First-principles data

the sublimation BeCl2(s) → BeCl2(g), chain structure, space group Ibam, 2 formula units per primitive cell by rev-vdW-DF2 (remark: this method missed its lab check on differences between like compounds; this functional's sublimation energies depend on the pseudopotentials) => static sublimation energy (no vibrations) 129.2 kJ/mol, sublimation enthalpy at 298 K 126.2 kJ/mol
alpha-Al2O3 [R-3c], Ir interstitial, total magnetic moment 1 μB for q = 0 and 0 μB for q = -1, metastable configuration at q = 0 by DD-r2SCAN (remark: one charge is never the lowest (negative U); such values missed their lab check) => emission width at 0 K (electron capture at charge 0) 0.54 eV, emission width at 0 K (hole capture at charge -1) 0.58 eV
an isolated pair of neutral Mg and Ir atoms, lowest electronic state found, spin-unrestricted by scalar-relativistic r2SCAN => net number of unpaired spins (0.6 Å apart) 1, net number of unpaired spins (0.9 Å apart) 1, net number of unpaired spins (1 Å apart) 1, net number of unpaired spins (1.1 Å apart) 1, net number of unpaired spins (1.2 Å apart) 1, net number of unpaired spins (1.3 Å apart) 1
low quartz (SiO2), As interstitial migration, path: the lowest for long-range travel along one line, charge -1 by GGA-PBEsol (remark: not checked against measurements) => migration barrier 0.67 eV
3-layer-thick MoS2 film with an AbA–CaC–AcA stacking pattern, stacking sequence read from the bottom up, capital letters denote anions by DFT-LDA (remark: not checked against measurements) => valence band maximum relative to the vacuum above -5.480 eV, conduction band minimum relative to the vacuum above -4.539 eV
amorphous InGaZnO4 (cooled at 3 K/ps), O atom (of a hydroxyl; neighbours Ga at 1.84 Å (which has 4 O), In at 2.12 Å (5 O); H at 1.004 Å; 1.0 Å from the defect) at interstitial H (charge +1; as a hydroxyl; nearest metals Ga at 2.4 Å, In at 2.6 Å, Zn at 2.7 Å, Zn at 2.7 Å and Ga at 2.9 Å) by LAK on r2SCAN geometries (remark: such values missed their lab check; a learned potential made the glass; the sign means little, as η is near 1) => quadrupole coupling C_Q of ¹⁷O 5.26 MHz, field-gradient asymmetry η 0.91
bixbyite In2O3, substitutional Ru on the In site, charge +2, spin 3/2, on the In site with 6 O at a mean 2.18 Å, about S6 symmetry, nucleus: O with 1 Ru at 1.96 Å and 3 In at 2.24 to 2.33 Å, 1.96 Å from the atom with the most spin, mean of 6 alike by HSE => principal ¹⁷O hyperfine value (smallest in size) 4.42 MHz, principal ¹⁷O hyperfine value (middle in size) -4.69 MHz, principal ¹⁷O hyperfine value (largest in size) -7.42 MHz, core-polarization part of the isotropic ¹⁷O hyperfine coupling 3.72 MHz
pristine TiN(100), ordered monolayer of the phosphonic acid C6H7O3P (R-PO(OH)2 → RPO3H* + ½ H2, R = phenyl), grafting density 3.74 molecules/nm², 1 per simulation cell by rev-vdW-DF2 (remark: not checked against measurements) => reaction energy per molecule (from the uncoated surface and the gas, negative if favourable) -3.38 eV, reaction energy per area (from the uncoated surface and the gas, negative if favourable) -12.6 eV/nm², work function of the uncoated surface 3.20 eV
4-atom Al cluster on clean Ge(100), p(2×2) asymmetric-dimer reconstruction, non-reacted adsorption configuration by r2SCAN+rVV10 (remark: this method missed its lab check; an atom lies within the surface) => energy of the heaped or upright form less the flat-lying form 1.19 eV
isolated neutral P–Pd atom pair, lowest electronic state found, interaction energy divided by the bare nuclear Coulomb repulsion by scalar-relativistic r2SCAN (remark: not checked against measurements) => screening function (1.2 Å apart) 0.00431, screening function (1.3 Å apart) 0.00276, screening function (1.4 Å apart) 0.00168, screening function (1.5 Å apart) 0.000921, screening function (1.6 Å apart) 0.000384, screening function (1.8 Å apart) -0.000246
Ti(OMe)4 adsorbed on Si(100)-(2×1), with one H on each dimer atom, molecular adsorption, coverage 0.85 nm⁻² by r2SCAN+rVV10 => shortest nonbonded distance from adsorbate Ti to surface H 2.90 Å, largest change in Ti-O bond length on adsorption 0.026 Å, largest change in C-O bond length on adsorption 0.011 Å
pristine molybdenum (110) substrate, C atom (in C8H13Pt; bonded to 3 H and Pt, and to 2 Mo of the surface) of the adsorbed product of the step Pt(MeCp)Me3 → Pt(MeCp)Me2* + Me*, areal coverage of 0.89 per square nanometer by PBEsol ΔSCF on r2SCAN+rVV10 geometries (remark: not checked against measurements; the product may have lower forms) => core-level C 1s binding-energy shift (relative to C bonded to 3 H and Pt in gaseous Pt(MeCp)Me3, after adding the adsorbate-free surface's work function) -0.67 eV
gas-phase dissociative ionization e⁻ + GeCl4(NMe3) → GeCl3(NMe3)⁺ + Cl + 2 e⁻ by B2GP-PLYP-D3(BJ)//ωB97X-D3(BJ) (remark: not checked against measurements) => thermochemical threshold energy at 0 K 9.02 eV
gas-phase reaction MoF6 + SiH(NH2)3 → MoHF5 + SiF(NH2)3, second reactant: a molecular model of a hydride on nitride; surface modeled: silicon nitride by PBE0-D3(BJ)//ωB97X-D3(BJ) (remark: not checked against measurements) => activation enthalpy at 298 K (from separated reactants, singlet path) 25.3 kJ/mol
removal of a neutral CO fragment from Pd(CO)3⁺ in vacuum to leave Pd(CO)2⁺ by ωB97M-V//ωB97X-D3(BJ) (remark: not checked against measurements; far from the other functionals) => dissociation energy at 0 K 0.69 eV
amorphous Zr61Ni39 with an Ni vacancy, mean of the per-site values by RPBE on r2SCAN geometries (remark: not checked against measurements; a learned potential made the glass; only 2 sites gave a value; sites were chosen for an easy hop of the host's atom) => barrier for a neighbouring Ni atom to hop in 0.20 eV
gas-phase dissociative ionization e⁻ + MoCl(NMe2) → Mo(NMe2)⁺ + Cl + 2 e⁻ by r2SCAN-D4//ωB97X-D3(BJ) (remark: not checked against measurements) => thermochemical threshold energy at 0 K 10.67 eV
amorphous Si3N4 with 4.3×10¹⁴ cm⁻² NH2 and 4.3×10¹⁴ cm⁻² NH, GeH4 adsorbed, in-plane cell area 1.16 nm² by transition-state theory on ωB97M-V//r2SCAN+rVV10 (remark: not checked against measurements; one patch of a glass that a learned potential made; the slab has a lower form) => Arrhenius activation energy of molecular desorption (250 °C) 0.28 eV, log10 of the rate constant of molecular desorption in s⁻¹ (150 °C) 11.2, log10 of the rate constant of molecular desorption in s⁻¹ (250 °C) 11.9, log10 of the rate constant of molecular desorption in s⁻¹ (350 °C) 12.3, log10 of the rate constant of molecular desorption in s⁻¹ (450 °C) 12.6
bare Co(0001), ordered monolayer of the amine C8H19N (R-NH2 → RNH2*, R = octyl), 5.44 molecules per nm², 2 per cell by rev-vdW-DF2 (remark: not checked against measurements) => reaction energy per molecule (from the uncoated surface and the gas, negative if favourable) -1.29 eV, reaction energy per area (from the uncoated surface and the gas, negative if favourable) -7.0 eV/nm², work function of the uncoated surface 5.23 eV
clean (110) surface of AlAs, reaction Sb (adatom) + As (top layer) → Sb (top layer) + As (adatom) (an adatom's exchange into the top layer), in-plane supercell area 1.36 nm² by rev-vdW-DF2//r2SCAN+rVV10 (remark: not checked against measurements; a lower path may exist) => activation barrier 1.30 eV, reverse barrier 0.75 eV
the reaction MoOI* → MoO* + I* on Si-terminated hexagonal MoSi2(10-11) by harmonic transition-state theory on r2SCAN+rVV10//rev-vdW-DF2 (remark: the same calculation in rev-vdW-DF2 missed its lab check on barriers; the surface itself rearranges) => log10 of the backward rate constant in s⁻¹ (300 °C, per site at unit coverages) 7.5
rock salt Ga0.75Sc0.25N with O on 6.25% of the anion sites and compensating vacancies on 2.08% of the cation sites, stress-free, one quasi-random Ga35Sc12N45O3 cell by r2SCAN+rVV10 => effective coordination number of Ga 5.8, mean bond length of Ga 2.116 Å, effective coordination number of Sc 5.9, mean bond length of Sc 2.185 Å, effective coordination number of N 5.8, mean bond length of N 2.132 Å
Al3Zr4 [P6/mmm], vacant Al site by PBEsol + dilute-defect thermodynamics (remark: not checked against measurements) => effective formation energy at low temperature (stoichiometric crystal) 2.01 eV
gas-phase ion-pair dissociation e⁻ + SiFClBrI → SiFClBr⁺ + I⁻ + e⁻ by B2GP-PLYP-D3(BJ)//ωB97X-D3(BJ) (remark: not checked against measurements) => thermochemical threshold energy at 0 K 8.21 eV
a regular In-O bond near the interface of amorphous Al2O3 on amorphous InGaZnO4, 3.3 Å into the amorphous InGaZnO4 from interface 2, total charge 0, reaction: In-O + H2O → In-OH + H-O by r2SCAN+rVV10 (remark: one path at one site in one model; may include a change elsewhere in the stack; the products have a lower arrangement; not checked against measurements) => reverse barrier 0.03 eV, reaction energy (final less initial state) 0.54 eV
fluorinated monoclinic HfO2(-111), with 18.3 F per nm², one impact of a neutral 25 eV Ar atom, incident along the normal, on a line that passes 1.14 Å from F 1.0 Å above the top and 1.30 Å from Hf 0.5 Å below the top, slab at 0 K, depths below the host's highest atom, negative above it by r2SCAN molecular dynamics (remark: one trajectory, not a mean) => gain in potential energy (at 212.1 fs) 9.74 eV
the gas-phase abstraction SiH(CH3)3 + O → Si(CH3)3 + OH by r2SCAN-D4//ωB97X-D3(BJ) => reaction enthalpy at 298 K -57.8 kJ/mol
dissociative ionization of gaseous SbCl3(OH2) by electron impact to give SbCl3 + H2O⁺ + 2 e⁻ by PBE0-D3(BJ)//ωB97X-D3(BJ) (remark: not checked against measurements) => thermochemical threshold energy at 0 K 12.71 eV
clean RuAl(110) surface, surface Ru atom (bonded to H, 6 Al and 4 Ru, and to C of the adsorbate; 0.1 Å above the adsorbate-free surface's top heavy atom) beside reacted AlMe2(OiPr) (split into C4H10AlO (on Al and Ru) and CH3 (on Ru)), areal coverage of 1.00 per square nanometer by RPBE ΔSCF on r2SCAN+rVV10 geometries (remark: its lab check passed, but had no case like this; its calibration, in a metal, may not carry over; other products may be lower) => core-level Ru 3d5/2 binding energy (from the Fermi level, calibrated to one measured line) 278.82 eV
gas-phase WCl2(NH2) fragmentation yielding WCl2 and NH2 by r2SCAN-D4//ωB97X-D3(BJ) (remark: not checked against measurements; a ground state's spin is unsure) => bond dissociation energy at 0 K 4.20 eV
reaction Al(C2H5)(Cp)* → Al(Cp)* + C2H5* on Al/Ir-terminated IrAl(110) by harmonic transition-state theory on rev-vdW-DF2 (remark: this method missed its lab check on barriers; no saddle, as the path falls straight to the products) => log10 of the forward rate constant in s⁻¹ (200 °C) -0.3, log10 of the forward rate constant in s⁻¹ (300 °C) 2.2, log10 of the forward rate constant in s⁻¹ (400 °C) 4.0, log10 of the backward rate constant in s⁻¹ (300 °C, per site at unit coverages) 4.4
elementary step Ta(NH2)F3* → Ta(NH)F3* + H* on the N-terminated (10-11) surface of ε-phase TaN by RPBE//rev-vdW-DF2 (remark: this method puts whole depositions too far uphill) => reaction energy (each species adsorbed separately) -1.14 eV